Formula & Symmetry & System & Functional & Result \\
\hline
(110)-oriented W2Mo surface & Cmme & 5.1 Å film & DFT-PBE & mean density of states in a window of roughly ±0.2 eV centred on E_F 1.029 states/eV per atom \\
(11-20)-oriented Lu2PBi surface & R-3m & 6.0 Å film & DFT-PBE & mean density of states in a window of roughly ±0.2 eV centred on E_F 0.543 states/eV per atom \\
α-silver(II) fluoride & - & sheet, 1 layer & DFT-r2SCAN & mean density of states in a window of roughly ±0.2 eV centred on E_F 0.788 states/eV per atom \\
dicobalt carbide (Co2C) & Pnnm & (100) surface, 8.6 Å film & DFT-PBEsol & mean density of states in a window of roughly ±0.2 eV centred on E_F 0.956 states/eV per atom; spin polarization near the Fermi level -49.18 %; maximum spin magnetic moment on a single atom 0.860 Bohr magnetons \\